DFT results

Crystal & Symmetry & System & Theory & Calculated minimum direct band gap [eV] \\
\hline
rhombohedral InAl$_{2}$B$_{2}$As$_{5}$ & R3m & (11-20) face, 5.7 Å film & HSE06 hybrid DFT & 0.962 \\
monoclinic PbGeI$_{4}$ & C2/m & sheet, 3 layers & HISS+SOC & 2.565 \\
orthorhombic Si$_{4}$C$_{3}$Ge & Pmc2$_{1}$ & (010) face, 11.3 Å film & HSE12 & 1.607 \\
orthorhombic SrLaAgSTe$_{2}$ & Cmcm & - & WC & 1.327 \\
triclinic Cs$_{2}$Hg$_{3}$Ge$_{2}$S$_{8}$ & P-1 & (001) face, 8.5 Å film & r2SCAN meta-GGA & 2.436 \\
rhombohedral In$_{5}$N$_{4}$P & R3m & (11-20) face, 5.4 Å film & r2SCAN+D4+SOC & 0.751 \\
tetragonal Rb$_{4}$KI$_{5}$ & I4/mmm & (100) face, 10.2 Å film & HSE06 hybrid DFT & 4.348 \\
monoclinic BaSI & C2/m & (010) face, 12.7 Å film & WC & 1.582 \\